DFT results

## Al3PAs2 (P3m1), -3% uniaxial strain along [11-20]
DFT (PBE) results
energy relative to the unstrained cell: 7.466 meV/atom
uniaxial stress, positive in tension: -3.539 GPa

## LaBiAl2O6 (Imm2)
rSCAN results
theoretical band gap: 3.4 eV

## orthorhombic Rb₅Cl₃Br₂ (Immm, no. 71)
optB88-vdW results
volume: 38 Å³/atom

## orthorhombic PbGeC₁₄ (Imm2, no. 44)
DFT (PBE) results
energy of formation: 1.2 eV/atom